First-principles data

SrIrIn$_{4}$ (Cmcm) | DFT-r2SCAN | magnitude of C$_{Q}$(Ir): 117 MHz | highest NQR transition frequency for Ir: 66.2 MHz
Rb$_{3}$AuCl$_{6}$ (P2$_{1}$/c), 197Au Mössbauer spectrum | r²SCAN+rVV10 | ΔE$_{Q}$(Au): -0.41 mm/s | Au-site V$_{zz}$: -3.86 ×10²¹ V/m² | η of the EFG at Au: 0.25